Within HSE06-D3(BJ)//r2SCAN+rVV10, the etch step (*Si)Si(OH)3 + HCl(g) → *SiH + SiCl(OH)3(g) (HCl breaking the last Si-Si back bond) on (111)-oriented silicon in which every top surface atom carries one H atom (supercell cross-section 1.15 nm²) (remark: its k-points omit Γ, so the gap may be too wide) is found to have a lowest unoccupied energy level of the slab relative to vacuum after the reaction step and removal of any gaseous product of -3.42 eV.